DFT results

Q: What does B2GP-PLYP-D3(BJ)//ωB97X-D3(BJ) give for the reaction SiCl2I(g) + e⁻ → SiCl2⁺(g) + I⁻(g) + e⁻ (remark: not checked against measurements)?
A: The thermodynamic threshold (T = 0 K) is 8.04 eV.

Task: estimate the r2SCAN meta-GGA result for fluorine incorporated in place of oxygen in an amorphous Ga-Zn-O network (Ga-to-Zn ratio of 1 to 2) (charge -1, as a fluoride ion, with two electrons trapped near it, with F bonded to Ga at 2.04 Å, Zn at 2.06 Å, Zn at 2.15 Å) (remark: a learned potential made the glass).
Answer: harmonic frequency of the defect's highest localized mode with the host clamped 386 cm-1 and atoms-in-molecules (AIM) charge on that fluorine atom -0.80 e

Q: What does r2SCAN + T-matrix and Boltzmann transport give for a Li interstitial defect (Li_i) in GaAs (1E20 defects/cc, defect charge +1, free-carrier scattering off) (remark: this method missed its lab check on dopants that give free carriers; the defect's scattering is probably a little low)?
A: The k_L (T = 300 K, boundary scattering length 20 nm) is 6.17 W/m·K, the k_L (T = 300 K, boundary scattering length 100 nm) is 13.4 W/m·K and the k_L (T = 300 K, boundary scattering length 1000 nm) is 25.4 W/m·K.

Q: What does ωB97M-V/C-PCM//B3LYP-D4 give for the aqueous cleavage of the Si-N bond of Si(NH2)2(OH)-NHSiH3 (a cluster model of silicon nitride) by water (helped by NH3) (3 further explicit waters, etchant at 1 mol/L, associative path) (remark: this method missed its lab check)?
A: The Gibbs energy change ΔG for forming the prereaction complex from the separated reactants at 25 °C is 40.8 kJ/mol, the first transition-state free energy with respect to infinitely separated reactants (silicon–oxygen bond formation and hydrogen transfer, 25 °C) is 69.3 kJ/mol, the G(first intermediate, adduct) − G(separated reactants) at 25 °C is 60.4 kJ/mol, the free energy of intermediate 2 (an adduct) with respect to the isolated reactants at 25 °C is 8.6 kJ/mol, the ΔG‡ for H transfer via TS3 measured from the separated reactants at 25 °C is 48.9 kJ/mol and the ΔG(INT3, adduct) vs. separated reactants at 25 °C is 51.1 kJ/mol.